Computed values

Within LAK, NaTiSe2 [No. 166] (with the lattice vectors of NaTiS2) is found to have a density of states within about 0.2 eV of the Fermi level of 0.536 states/eV per atom and a mean Fermi velocity of 3.593 10⁵ m/s.

TaMo2CN2 [P3m1] (on the lattice of TaNb2CN2) was studied in PBE, where its density of states within about 0.2 eV of the Fermi level equals 0.341 states/eV per atom.

Within PBE, NiAs-type ScTe is found to have a density of states within about 0.2 eV of the Fermi level of 0.804 states/eV per atom and a mean Fermi velocity of 3.298 10⁵ m/s.

Within revPBE, CSi3 [No. 156] is found to have a density of states within about 0.2 eV of the Fermi level of 0.257 states/eV per atom.